Within LAK on r2SCAN geometries, a Ga atom (bonded to 4 O at 1.83 to 1.86 Å) in amorphous InGaZnO₄ (quenched structure 5, no defects) (remark: such values missed their lab check; a learned potential made the glass) is found to have a ⁷¹Ga NMR quadrupolar coupling parameter C_Q of -8.9 MHz.